Q: What does DFT (r2SCAN) give for Mg replacing Si neighboring As replacing Si in 4H-carborundum (4H polytype, charge -1, C1 symmetry, atom: the defect's Mg, with 4 C as neighbours) (remark: the structure may be metastable in r2SCAN)?
A: The on-site force constant (stiffest axis, with all other atoms held) is 15.6 eV/Å², the on-site force constant (middle axis, with all other atoms held) is 14.6 eV/Å² and the on-site force constant (softest axis, with all other atoms held) is 13.5 eV/Å².

Q: What does DFT (r2SCAN) give for Zr replacing Al neighboring C replacing O in corundum (aluminium oxide) (charge +1, C1 symmetry, atom: the defect's C, with 1 O, 3 Al and 1 Zr as neighbours)?
A: The on-site force constant (stiffest axis, with all other atoms held) is 29.6 eV/Å², the on-site force constant (middle axis, with all other atoms held) is 23.3 eV/Å² and the on-site force constant (softest axis, with all other atoms held) is 14.2 eV/Å².

Task: estimate the DFT (r2SCAN) result for an O vacancy neighboring P replacing Ge in hexagonal germanium oxide (charge -1, C1 symmetry, atom: the defect's P, with 4 O as neighbours).
Answer: on-site force constant (stiffest axis, with all other atoms held) 81.5 eV/Å², on-site force constant (middle axis, with all other atoms held) 54.5 eV/Å² and on-site force constant (softest axis, with all other atoms held) 46.4 eV/Å²